We ran HISS on a (10-10)-oriented surface of hexagonal Sc2ZnAl3 [P63/mmc] (4.6 Å thick film) and found that its theoretical bandgap energy is 0.0 eV.